Computed values

| crystal | symmetry | case | theory | remark | heat of formation [eV/atom] |
|---|---|---|---|---|---|
| NaCdCoF6 (sodium cadmium cobalt fluoride) | P321 | - | PBE+U | - | -2.5 |
| ErFeNiSi2 (erbium iron nickel silicide) | I-4m2 | - | PBE | - | -0.7 |
| TiBi2S6 | Fdd2 | - | r²SCAN | doubtful: it includes the strain energy of another functional's geometry | -0.5 |
| ordered Sc0.5Al0.25Ga0.25N | P-1 | P-1 chemical order, 60% hetero-pairs | PBE | - | -1.2 |